Simulation summary

We ran r2SCAN+U on Ba4Sn3MoO12 (I4/mmm) and found that its maximum spin moment within an atomic sphere is 1.12 μB.

When CuMnRuO6 (C2/c) is calculated with r2SCAN+U, the maximum spin moment within an atomic sphere is 2.50 μB and the total energy of the lowest non-AM ordering minus that of the lowest AM ordering is -26 meV per magnetic atom.